Calculated properties

Compound  Symmetry  System  Method  Remark  Result
hydroxylated alpha-Al2O3 (0001) carrying 15.3 × 10¹⁴ bridging OH/cm²  -  band of the Mo-O stretch of O bonded to two Al and Mo (mixed with the Al-O stretch of OH bonded to two Al; Al-O stretch of O bonded to two Al and Mo; one mode per cell) at the reacting site after the step O-H* + MoOCl4 → O-MoOCl3* + HCl, cell area 1.4 nm²  r2SCAN+rVV10  the product may have lower forms; less sure, as it couples to atoms that were held  relative contribution of the named vibration to the band 46 %
bare Mo(110)  -  band of the bend of CH bonded to two C and two Mo (mixed with the bend of CH bonded to two C and Mo; the 2nd highest in wavenumber of 5 such; 2 modes per cell) at the reacting site after the step C5H5* → C5H4* + H* (earlier: Cp is adsorbed alone), 1.1 nm² cell  r2SCAN+rVV10  the product may have lower forms  relative contribution of the named vibration to the band 43 %
pristine (0001) facet of hexagonal-phase La2O3  -  surface O atom (bonded to H and 3 La; 0.5 Å above the adsorbate-free surface's top heavy atom) beside reacted H2S (split into SH (on La) and H (on O)), areal coverage of 0.83 per square nanometer  HSE06 ΔSCF on r2SCAN+rVV10 geometries  its lab check passed, but had no case like this; other products may be lower; a little less sure, as it converged slowly  O 1s binding energy (referenced to the vacuum level of the adsorbate-free surface, calibrated to one measured line) 536.08 eV
interstitial C near the interface of Al2O3 on 4H-SiC(0001)  -  1.0 Å into the amorphous Al2O3 from interface 1, the Si face, (0001), of 4H-SiC against Al2O3, bonded to 1 O + 1 Si at charge +2, bonded to 1 Al + 1 H + 1 O + 1 Si at charge -2  DFT-r2SCAN  one site in one model; shallow levels aren't counted; includes a wider rearrangement of the stack; the defect moves or rebonds away from this site  q(E_F = E_VBM), 4H-SiC 2 e; stable charge state for E_F at the 4H-SiC conduction band minimum -2 e
ZnO(0001) (wurtzite, hydroxylated, 5.6 bridging OH/nm²)  -  surface O atom (bonded to H and 2 Zn; accepting an H bond from O; 0.1 Å above the adsorbate-free surface's top heavy atom) beside intact adsorbed SiH2I2, areal coverage of 0.92 per square nanometer  r2SCAN on r2SCAN+rVV10 geometries  the slab has an unscreened polarization field; at best metastable, as a reacted form is lower; a bond of the surface opens  Q_Bader of O (ground state) -1.29 e; net Bader charge of the core-ionized oxygen atom, core-hole charge included -0.82 e
RuAl  Pm-3m  random substitution of ruthenium by indium, c = 11.8/100 per lattice site, or 24% relative to Ru sites only  DFT-PBEsol  -  typical nearest-neighbour In–In separation 3.25 Å; typical nearest-neighbor distance from In to Ru 2.87 Å; typical nearest-neighbor distance from In to Al 2.69 Å; typical nearest-neighbour Ru–Ru separation 3.03 Å; typical nearest-neighbor distance from Ru to Al 2.50 Å; typical nearest-neighbour Al–Al separation 2.78 Å
HI* dissociation into H* and I* on PF3-covered Ru(0001) (PF3 coverage 2.9 nm⁻²)  -  surface cell area 1.02 nm²  harmonic transition-state theory on optB88-vdW//rev-vdW-DF2  the same calculation in rev-vdW-DF2 missed its lab check on clean surfaces' barriers; any barrier to entering the layer is left out; the saddle is mainly another motion than the bond's breaking  log10(reaction probability per collision from the gas) at 300 °C, site blocking by the layer ignored 0.0
gaseous Se(vinyl)2  -  name: divinylselenium  binary-encounter-Bethe (BEB) theory on G0W0 levels//ωB97X-D3(BJ)  not checked against measurements  electron energy E_max at peak ionization cross section 66 eV
AlN  -  Fe(Al), charge -1, spin 2, about Cs symmetry, nucleus: Fe with 4 N at 2.02 to 2.08 Å, part of the defect and with the most spin  DFT-HSE06  transition-metal guests' couplings missed their lab check; the orbital term is left out, and may be large  isotropic ⁵⁷Fe hyperfine coupling constant A_iso -14.1 MHz; anisotropic ⁵⁷Fe hyperfine coupling constant b (A∥ = a + 2b) 5.75 MHz
In-Ga-O in the amorphous phase (In:Ga at. ratio 3:1)  -  O atom (bonded to 2 In and 1 Ga; 3.13 Å from the defect) at an O vacancy (charge 0; the missing O was bonded to 3 In; nearest metals In at 1.6 Å, In at 2.2 Å, In at 2.6 Å, In at 2.8 Å and Ga at 3.0 Å)  DFT-r2SCAN  such values missed their lab check; a learned potential made the glass  oxygen-17 quadrupolar coupling C_Q 6.24 MHz; quadrupolar asymmetry parameter η_Q 0.14
beta-SiC  -  Mg(Si), 3C polytype, charge +1, spin 3/2, about Td symmetry, nucleus: Si with 4 C at 1.88 to 1.89 Å, 3.42 Å from the atom with the most spin, mean of 12 alike  DD-PBE0 on HSE06 geometries  the isotropic part lacks core polarization  ²⁹Si isotropic hf coupling (A_xx + A_yy + A_zz)/3 1.39 MHz; axial component b of the ²⁹Si hyperfine tensor (A∥ = a + 2b) -0.10 MHz
single Sb_Co defect in the first atomic layer of CoSi2(110) (Co/Si termination)  -  antimony relaxes away from the ideal site  rev-vdW-DF2  this method missed its lab check on pure metals  E_f(Sb_Co) vs. SbH3(g) − 3/2 H2(g) and FM solid Co -1.11 eV; impurity segregation energy, E(this site) − E(same site type 3.8 Å deep) -3.52 eV
beta-Ga2O3  -  nearest-neighbor Fe(Ga)–Zn(Ga) pair, charge -1, spin 5/2, on the Ga site with 4 O at a mean 1.84 Å and the Ga site with 6 O at a mean 2.00 Å, about C1 symmetry, nucleus: Zn with 4 O at 1.92 to 1.96 Å, part of the defect, 3.27 Å from the atom with the most spin  PBEsol on HSE06 geometries  the isotropic part lacks core polarization  ⁶⁷Zn Fermi contact parameter a 1.81 MHz; ⁶⁷Zn dipolar hyperfine coupling T (A∥ = a_iso + 2T) 0.42 MHz
pristine (10-10) face of GaN  -  ordered monolayer of the thiol C2H6S (R-SH → RS* + H*, R = ethyl, H* on a surface anion), grafting density 2.43 molecules/nm², 2 per simulation cell  rev-vdW-DF2  this kind of calculation missed its lab check; such changes were mostly too negative  Φ_coated − Φ_uncoated (step in E_vac at zero band bending) -0.76 eV
α-quartz SiO2  -  nearest-neighbor Al(Si)–Ge(Si) pair, spin-polarized, total moment 2 μB at charge state +1 and 1 μB at charge state 0, not the lowest-energy structure but a metastable one at charge state +1  DFT-r2SCAN  the pair isn't bound at some charges; one charge would lose its carrier to a band; depends on the cell's size; such barriers missed their lab check, and real ones can be far lower  classical activation energy for hole capture at charge 0, from the CC diagram 0.23 eV
amorphous In-Zn oxide (In:Zn = 1:5)  -  O atom (bonded to 1 In and 3 Zn; 3.58 Å from the defect) at two interstitial H from a split H2 (charge 0; as one H on metal and a hydroxyl; the metals nearest to either H are Zn at 1.7 Å, Zn at 1.7 Å, Zn at 2.3 Å, Zn at 2.4 Å and Zn at 2.6 Å)  HSE06 on r2SCAN geometries  such values missed their lab check; a learned potential made the glass  oxygen-17 quadrupolar coupling C_Q -2.70 MHz